First-principles data

compound  space group  system  functional  remark  result
intermetallic MgIn  P4/mmm, No. 123  averaged over orientations, single crystal with fully diffuse surfaces  PBEsol + a Boltzmann size-effect model  not checked against measurements; its bulk resistivity comes from a calculation that missed its lab check  electrical resistivity as a 5 nm thin film at 295 K 12.9 micro-ohm cm; electrical resistivity as a 10 nm thin film at 295 K 9.15 micro-ohm cm; electrical resistivity as a 20 nm thin film at 295 K 7.12 micro-ohm cm; electrical resistivity as a 50 nm thin film at 295 K 5.89 micro-ohm cm
eta2-AlCu  -  (010) top surface, current along [001], single crystal with fully diffuse surfaces  r²SCAN + a Boltzmann size-effect model  not checked against measurements; its bulk resistivity comes from a calculation that missed its lab check  electrical resistivity as a 5 nm thin film at 295 K 10.8 micro-ohm cm; electrical resistivity as a 10 nm thin film at 295 K 8.18 micro-ohm cm; electrical resistivity as a 20 nm thin film at 295 K 6.52 micro-ohm cm
CsCl-type AuMg  -  (111) top surface, current along [10-1], single crystal with fully diffuse surfaces  r²SCAN + a Boltzmann size-effect model  not checked against measurements; its bulk resistivity comes from a calculation that missed its lab check  electrical resistivity as a 5 nm thin film at 295 K 15.9 micro-ohm cm; electrical resistivity as a 10 nm thin film at 295 K 10.8 micro-ohm cm; electrical resistivity as a 20 nm thin film at 295 K 8.17 micro-ohm cm
B19 IrMo  Pmma, No. 51  (011) top surface, current in that plane and perpendicular to [100], single crystal with fully diffuse surfaces  r²SCAN + a Boltzmann size-effect model  not checked against measurements; its bulk resistivity comes from a calculation that missed its lab check; the phonons aren't converged  electrical resistivity as a 5 nm thin film at 295 K 18.6 micro-ohm cm; electrical resistivity as a 10 nm thin film at 295 K 15.1 micro-ohm cm; electrical resistivity as a 20 nm thin film at 295 K 13.1 micro-ohm cm
NiAs-type nickel bismuthide  -  (10-11) top surface, current in that plane and perpendicular to [-12-10], single crystal with fully diffuse surfaces  r²SCAN + a Boltzmann size-effect model  not checked against measurements; its bulk resistivity comes from a calculation that missed its lab check  electrical resistivity as a 5 nm thin film at 295 K 20.7 micro-ohm cm; electrical resistivity as a 10 nm thin film at 295 K 15.8 micro-ohm cm; electrical resistivity as a 20 nm thin film at 295 K 13.4 micro-ohm cm
intermetallic PdCd  P4/mmm, No. 123  (001) top surface, current along [100], single crystal with fully diffuse surfaces  r²SCAN + a Boltzmann size-effect model  not checked against measurements; its bulk resistivity comes from a calculation that missed its lab check  electrical resistivity as a 5 nm thin film at 295 K 28.0 micro-ohm cm; electrical resistivity as a 10 nm thin film at 295 K 16.8 micro-ohm cm; electrical resistivity as a 20 nm thin film at 295 K 10.6 micro-ohm cm
C49 titanium disilicide  -  (001) top surface, current along [100], single crystal with fully diffuse surfaces  r²SCAN + a Boltzmann size-effect model  not checked against measurements; its bulk resistivity comes from a calculation that missed its lab check  electrical resistivity as a 5 nm thin film at 295 K 30.9 micro-ohm cm; electrical resistivity as a 10 nm thin film at 295 K 23.1 micro-ohm cm; electrical resistivity as a 20 nm thin film at 295 K 18.5 micro-ohm cm
NiAs-type platinum monobismuthide  P63/mmc, No. 194  (0001) top surface, current in that plane and perpendicular to [11-20], single crystal with fully diffuse surfaces  r²SCAN + a Boltzmann size-effect model  not checked against measurements; its bulk resistivity comes from a calculation that missed its lab check  electrical resistivity as a 5 nm thin film at 295 K 20.4 micro-ohm cm; electrical resistivity as a 10 nm thin film at 295 K 15.5 micro-ohm cm; electrical resistivity as a 20 nm thin film at 295 K 12.8 micro-ohm cm
CrB-type NbB  Cmcm  (111) top surface, current in that plane and perpendicular to [10-1], single crystal with fully diffuse surfaces  r²SCAN + a Boltzmann size-effect model  not checked against measurements; its bulk resistivity comes from a calculation that missed its lab check  electrical resistivity as a 5 nm thin film at 295 K 20.3 micro-ohm cm; electrical resistivity as a 10 nm thin film at 295 K 14.9 micro-ohm cm; electrical resistivity as a 20 nm thin film at 295 K 11.8 micro-ohm cm
antifluorite dirhodium phosphide  -  (001) top surface, current in that plane and perpendicular to [110], single crystal with fully diffuse surfaces  r²SCAN + a Boltzmann size-effect model  not checked against measurements; its bulk resistivity comes from a calculation that missed its lab check  electrical resistivity as a 5 nm thin film at 295 K 13.6 micro-ohm cm; electrical resistivity as a 10 nm thin film at 295 K 8.96 micro-ohm cm; electrical resistivity as a 20 nm thin film at 295 K 6.41 micro-ohm cm
Nb2AlC MAX phase  P63/mmc  (10-11) top surface, current along [-12-10], single crystal with fully diffuse surfaces  r²SCAN + a Boltzmann size-effect model  not checked against measurements; its bulk resistivity comes from a calculation that missed its lab check  electrical resistivity as a 5 nm thin film at 295 K 20.6 micro-ohm cm; electrical resistivity as a 10 nm thin film at 295 K 16.5 micro-ohm cm; electrical resistivity as a 20 nm thin film at 295 K 14.2 micro-ohm cm
B19 RhMo  -  (100) top surface, current along [010], single crystal with fully diffuse surfaces  PBEsol + a Boltzmann size-effect model  not checked against measurements; its bulk resistivity comes from a calculation that missed its lab check; the lattice has imaginary phonons at 295 K in one or more functionals  electrical resistivity as a 5 nm thin film at 295 K 13.1 micro-ohm cm; electrical resistivity as a 10 nm thin film at 295 K 11.4 micro-ohm cm; electrical resistivity as a 20 nm thin film at 295 K 10.5 micro-ohm cm
lithium copper germanide LiCu2Ge  Fm-3m, No. 225  averaged over orientations, single crystal with fully diffuse surfaces  PBEsol + a Boltzmann size-effect model  not checked against measurements; its bulk resistivity comes from a calculation that missed its lab check  electrical resistivity as a 5 nm thin film at 295 K 15.2 micro-ohm cm; electrical resistivity as a 10 nm thin film at 295 K 11.1 micro-ohm cm; electrical resistivity as a 20 nm thin film at 295 K 8.88 micro-ohm cm; electrical resistivity as a 50 nm thin film at 295 K 7.48 micro-ohm cm
ZrGa2-type TiAl2  -  (001) top surface, current in that plane and perpendicular to [100], single crystal with fully diffuse surfaces, with the a axis shorter than b  r²SCAN + a Boltzmann size-effect model  not checked against measurements; its bulk resistivity comes from a calculation that missed its lab check  electrical resistivity as a 5 nm thin film at 295 K 32.2 micro-ohm cm; electrical resistivity as a 10 nm thin film at 295 K 24.7 micro-ohm cm; electrical resistivity as a 20 nm thin film at 295 K 20.6 micro-ohm cm
CaCu5-type Cu5Y  P6/mmm, No. 191  averaged over orientations, single crystal with fully diffuse surfaces  r²SCAN+SOC + a Boltzmann size-effect model  not checked against measurements; its bulk resistivity comes from a calculation that missed its lab check  electrical resistivity as a 5 nm thin film at 295 K 20.9 micro-ohm cm; electrical resistivity as a 10 nm thin film at 295 K 15.5 micro-ohm cm; electrical resistivity as a 20 nm thin film at 295 K 12.6 micro-ohm cm; electrical resistivity as a 50 nm thin film at 295 K 10.9 micro-ohm cm
platinum silver silicide Pt5AgSi  P4/mmm, No. 123  averaged over orientations, single crystal with fully diffuse surfaces  r²SCAN+SOC + a Boltzmann size-effect model  not checked against measurements; its bulk resistivity comes from a calculation that missed its lab check  electrical resistivity as a 5 nm thin film at 295 K 30.8 micro-ohm cm; electrical resistivity as a 10 nm thin film at 295 K 24.7 micro-ohm cm; electrical resistivity as a 20 nm thin film at 295 K 21.4 micro-ohm cm; electrical resistivity as a 50 nm thin film at 295 K 19.5 micro-ohm cm
Cr3Si-type trimolybdenum silicide  -  averaged over orientations, single crystal with fully diffuse surfaces  r²SCAN+SOC + a Boltzmann size-effect model  not checked against measurements; its bulk resistivity comes from a calculation that missed its lab check  electrical resistivity as a 5 nm thin film at 295 K 22.3 micro-ohm cm; electrical resistivity as a 10 nm thin film at 295 K 17.7 micro-ohm cm; electrical resistivity as a 20 nm thin film at 295 K 15.4 micro-ohm cm; electrical resistivity as a 50 nm thin film at 295 K 14.0 micro-ohm cm
C15 ZrMo2  Fd-3m  averaged over orientations, single crystal with fully diffuse surfaces  RPBE + a Boltzmann size-effect model  not checked against measurements; its bulk resistivity comes from a calculation that missed its lab check  electrical resistivity as a 5 nm thin film at 295 K 25.0 micro-ohm cm; electrical resistivity as a 10 nm thin film at 295 K 19.4 micro-ohm cm; electrical resistivity as a 20 nm thin film at 295 K 16.4 micro-ohm cm; electrical resistivity as a 50 nm thin film at 295 K 14.6 micro-ohm cm
ZrSi2 (zirconium disilicide)  Cmcm, No. 63  (011) top surface, current in that plane and perpendicular to [100], single crystal with fully diffuse surfaces  r²SCAN + a Boltzmann size-effect model  not checked against measurements; its bulk resistivity comes from a calculation that missed its lab check  electrical resistivity as a 5 nm thin film at 295 K 76.0 micro-ohm cm; electrical resistivity as a 10 nm thin film at 295 K 55.3 micro-ohm cm; electrical resistivity as a 20 nm thin film at 295 K 43.9 micro-ohm cm
CaF2-type nickel disilicide  -  (110) top surface, current in that plane and perpendicular to [1-10], single crystal with fully diffuse surfaces  r²SCAN + a Boltzmann size-effect model  not checked against measurements; its bulk resistivity comes from a calculation that missed its lab check  electrical resistivity as a 5 nm thin film at 295 K 19.9 micro-ohm cm; electrical resistivity as a 10 nm thin film at 295 K 16.2 micro-ohm cm; electrical resistivity as a 20 nm thin film at 295 K 14.0 micro-ohm cm
Al (aluminum)  -  (001) top surface, current along [110], single crystal with fully diffuse surfaces  r²SCAN + a Boltzmann size-effect model  -  electrical resistivity as a 5 nm thin film at 295 K 7.88 micro-ohm cm; electrical resistivity as a 10 nm thin film at 295 K 5.29 micro-ohm cm; electrical resistivity as a 20 nm thin film at 295 K 3.79 micro-ohm cm
Pb  Fm-3m  (110) top surface, current in that plane and perpendicular to [1-10], single crystal with fully diffuse surfaces  r²SCAN + a Boltzmann size-effect model  the phonons aren't converged; the lattice has imaginary phonons at 295 K in one or more functionals  electrical resistivity as a 5 nm thin film at 295 K 25.3 micro-ohm cm; electrical resistivity as a 10 nm thin film at 295 K 21.8 micro-ohm cm; electrical resistivity as a 20 nm thin film at 295 K 19.8 micro-ohm cm
AlB2-type magnesium diboride  -  averaged over orientations, single crystal with fully diffuse surfaces  r²SCAN + a Boltzmann size-effect model  not checked against measurements; its bulk resistivity comes from a calculation that missed its lab check  electrical resistivity as a 5 nm thin film at 295 K 15.3 micro-ohm cm; electrical resistivity as a 10 nm thin film at 295 K 11.1 micro-ohm cm; electrical resistivity as a 20 nm thin film at 295 K 8.72 micro-ohm cm; electrical resistivity as a 50 nm thin film at 295 K 7.19 micro-ohm cm
intermetallic LiPt7  Fm-3m, No. 225  averaged over orientations, single crystal with fully diffuse surfaces  RPBE + a Boltzmann size-effect model  not checked against measurements; its bulk resistivity comes from a calculation that missed its lab check  electrical resistivity as a 5 nm thin film at 295 K 17.4 micro-ohm cm; electrical resistivity as a 10 nm thin film at 295 K 14.5 micro-ohm cm; electrical resistivity as a 20 nm thin film at 295 K 13.0 micro-ohm cm; electrical resistivity as a 50 nm thin film at 295 K 12.1 micro-ohm cm